BeZn4Se3Te2 in Imm2, #44, zinc-site aluminum (site 2 of 4), 1 in every 12 substituted by DFT-PBEsol -> ΔE_sub 1.23 eV
Ta3C2 in R-3m, #166, tantalum-site zirconium (6-fold site), 1 in every 21 substituted by PET-OMat-S (machine-learned potential) -> ΔE_sub -0.48 eV
Sn, (110) film, about 8 Å thick, with Si for the outermost Sn by BLYP (remark: doubtful) -> mean density of states in a window of roughly ±0.2 eV centred on EF 0.502 states/eV per atom
AgMnSe2 in R3m, #160 by DFT-r2SCAN (remark: not the ground state) -> magnetic moment 1.00 μ_B/atom